Within HSE06, LaSbO3 in P21/c is found to have a calculated band gap of 3.9 eV.
Within DD-r2SCANH with spin-orbit coupling, rhombohedral Ca1 Hg1 O2 in R-3m, rhombohedral is found to have a calculated band gap of 4.8 eV.